Simulation summary

When an ordered monolayer of the alcohol C4H10O (R-OH → RO* + ½ H2, R = butyl) on bare Ir(111) is calculated with r2SCAN+rVV10 on rev-vdW-DF2 geometries (remark: not checked against measurements; a thicker slab probably binds a little more strongly; a small difference, which magnifies errors), the ΔE_rxn per additional molecule for a coverage change from 3.93 to 4.49 nm⁻² (exothermic if negative) is -0.3 eV and the ΔE_rxn per additional molecule for a coverage change from 4.49 to 5.24 nm⁻² (exothermic if negative) is -0.4 eV.
We ran r2SCAN+rVV10 on rev-vdW-DF2 geometries on an ordered monolayer of the carboxylic acid C12H24O2 (R-COOH → RCOO* + ½ H2, R = undecyl) on pristine Ni(111) (remark: not checked against measurements; a small difference, which magnifies errors) and found that its ΔE_rxn per additional molecule for a coverage change from 3.85 to 4.81 nm⁻² (exothermic if negative) is -2.1 eV and its ΔE_rxn per additional molecule for a coverage change from 4.81 to 5.50 nm⁻² (exothermic if negative) is -1.8 eV.
We ran rev-vdW-DF2 on an ordered monolayer of the phosphonic acid C11H26NO3P (R-PO(OH)2 → RPO3H* + H*, R = 11-aminoundecyl, H* on a surface anion) on bare AlN(10-10) (remark: not checked against measurements; a small difference, which magnifies errors; at one density or more, protons moved, so the layer isn't quite the equation's product; at one density or more, the molecules pull a cation off the surface, and may etch it) and found that its ΔE_rxn per additional molecule for a coverage change from 3.24 to 4.32 nm⁻² (exothermic if negative) is -3.9 eV.
We ran optB88-vdW on rev-vdW-DF2 geometries on an ordered monolayer of the phosphonic acid C12H24F3O3P (R-PO(OH)2 → RPO3H* + H*, R = 12,12,12-trifluorododecyl, H* on a surface anion) on bare monoclinic ZrO2(-111) (remark: not checked against measurements; a small difference, which magnifies errors; at one density or more, a proton has passed between the heads, so the equation gives their average form; at one density or more, protons moved, so the layer isn't quite the equation's product) and found that its ΔE_rxn per additional molecule for a coverage change from 2.25 to 4.51 nm⁻² (exothermic if negative) is -3.1 eV.
When an ordered monolayer of the sulfonic acid C18H38O3S (R-SO3H → RSO3* + ½ H2, R = octadecyl) on pristine Al(111) is calculated with rev-vdW-DF2 (remark: not checked against measurements; a thicker slab binds a little more weakly; a small difference, which magnifies errors), the ΔE_rxn per additional molecule for a coverage change from 3.63 to 4.15 nm⁻² (exothermic if negative) is -3.0 eV and the ΔE_rxn per additional molecule for a coverage change from 4.15 to 4.84 nm⁻² (exothermic if negative) is -2.7 eV.
We ran BEEF-vdW on rev-vdW-DF2 geometries on an ordered monolayer of the carboxylic acid C3H6O2 (R-COOH → RCOO* + H*, R = ethyl, H* on a surface anion) on bare rutile SnO2(110) (remark: not checked against measurements; sensitive to the slab's thickness; a small difference, which magnifies errors) and found that its ΔE_rxn per additional molecule for a coverage change from 2.33 to 3.11 nm⁻² (exothermic if negative) is -1.5 eV.
We ran BEEF-vdW on rev-vdW-DF2 geometries on an ordered monolayer of the carboxylic acid C13H10O2 (R-COOH → RCOO* + H*, R = biphenyl-4-yl, H* on a surface anion) on bare rutile TiO2(110) (remark: not checked against measurements; sensitive to the slab's thickness; a small difference, which magnifies errors) and found that its ΔE_rxn per additional molecule for a coverage change from 2.61 to 3.49 nm⁻² (exothermic if negative) is -1.6 eV.
We ran rev-vdW-DF2 on an ordered monolayer of the phosphonic acid C11H25O4P (R-PO(OH)2 → RPO3H* + ½ H2, R = 11-hydroxyundecyl) on pristine Ag(111) (remark: not checked against measurements; a small difference, which magnifies errors) and found that its ΔE_rxn per additional molecule for a coverage change from 3.47 to 3.97 nm⁻² (exothermic if negative) is -2.4 eV and its ΔE_rxn per additional molecule for a coverage change from 3.97 to 4.63 nm⁻² (exothermic if negative) is -1.7 eV.
We ran rev-vdW-DF2 on an ordered monolayer of the amine C4H11N (R-NH2 → RNH2*, R = butyl) on bare tetragonal SrTiO3(001), SrO-ended (remark: not checked against measurements; a small difference, which magnifies errors) and found that its ΔE_rxn per additional molecule for a coverage change from 3.30 to 4.95 nm⁻² (exothermic if negative) is -1.0 eV.
When an ordered monolayer of the thiol C6H5F9S (R-SH → RS* + ½ H2, R = 1H,1H,2H,2H-perfluorohexyl) on pristine Co(0001) is calculated with BEEF-vdW on rev-vdW-DF2 geometries (remark: not checked against measurements; a small difference, which magnifies errors), the ΔE_rxn per additional molecule for a coverage change from 2.72 to 3.17 nm⁻² (exothermic if negative) is -1.6 eV and the ΔE_rxn per additional molecule for a coverage change from 3.17 to 3.81 nm⁻² (exothermic if negative) is -2.5 eV.
We ran optB88-vdW on rev-vdW-DF2 geometries on an ordered monolayer of the thiol C12H26S (R-SH → RS* + ½ H2, R = dodecyl) on pristine Pd(111) (remark: not checked against measurements; r2SCAN+rVV10's magnetism here may be an artefact; a small difference, which magnifies errors) and found that its ΔE_rxn per additional molecule for a coverage change from 3.81 to 4.36 nm⁻² (exothermic if negative) is -2.4 eV and its ΔE_rxn per additional molecule for a coverage change from 4.36 to 5.09 nm⁻² (exothermic if negative) is -1.4 eV.
We ran rev-vdW-DF2 on an ordered monolayer of the thiol C6H6S (R-SH → RS* + H*, R = phenyl, H* on a surface anion) on pristine α-Al2O3(1-102) (remark: not checked against measurements; a small difference, which magnifies errors) and found that its ΔE_rxn per additional molecule for a coverage change from 2.74 to 4.11 nm⁻² (exothermic if negative) is -1.1 eV.